With rev-vdW-DF2, we obtain for a parallel bilayer of BN midway between Ab Bc and Ab Ca stacking (sites lettered from the bottom, anions in capitals, doped by two symmetric gates, carriers at 300 K, atoms held fixed) (remark: not checked against measurements) an electronic free energy relative to Ab Bc stacking with 3×10¹³ holes per cm² of 3.22 meV per unit cell, an electronic free energy relative to Ab Bc stacking with 1×10¹³ holes per cm² of 3.89 meV per unit cell, an electronic free energy relative to Ab Bc stacking with 0.3×10¹³ holes per cm² of 4.10 meV per unit cell and an electronic free energy relative to Ab Bc stacking with no carriers of 4.17 meV per unit cell.